DFT results

Task: estimate the DD-r2SCAN result for calcium substituting for hafnium (Ca_Hf) in monoclinic HfO₂ (net spin 0 μB at charge 0 and 1 μB at charge -1, in a metastable form at charge -1) (remark: one charge is never the lowest (negative U); one vibration describes it poorly; from an extrapolated curve; such values missed their lab check).
Answer: S (q = 0, from the q = -1 geometry) 38